First-principles data

DFT-PBEsol run on BaGdFe4O7 (I-4) finished: ΔH_f = -1.82 eV/atom
r²SCAN+rVV10 run on Mo2NiCuAl4 (Amm2) finished: cell volume per atom = 13.6 A^3/atom